Sn₄S₅Se₃ (Pm) / rVV10 / bulk modulus 35 GPa
Al₈HfTi₃ (P3m1) / MACE-MPA-0 (machine-learned potential) / bulk modulus 139 GPa
GaNb₄C₂P (P-6m2) / PBEsol / bulk modulus 207 GPa
Bi₃SbTe₄I₄ (P3m1) / rVV10 / bulk modulus 24 GPa
PtV₅ (Cmmm) / r2SCAN / bulk modulus 219 GPa
AgTiHf₂ (P4/mmm) / PBEsol / bulk modulus 121 GPa
In2Ga4AsP3BiSb (C2) / PET-OMAD-S (machine-learned potential) / bulk modulus 58 GPa
NbTa (Cmmm) / r2SCAN / bulk modulus 188 GPa
Al₆P₅Sb (P3m1) / PBEsol / bulk modulus 79 GPa
CdMg₂S₂Se (Cmc2₁) / PBEsol / bulk modulus 55 GPa
Ga₂ZnPdCa (I-4m2) / PET-OMat-S (machine-learned potential) / bulk modulus 66 GPa
MoNb₅ (P4/mmm) / PBEsol / bulk modulus 196 GPa
L12 Zn₃Nb / PBEsol / bulk modulus 143 GPa
La₅Te (P4/mmm) / PBEsol / bulk modulus 35 GPa
CdAt₂ (R-3m) / optB88-vdW / bulk modulus 17 GPa
SnGeSi₄ (I-4m2) / GFN1-xTB (tight binding) / bulk modulus 79 GPa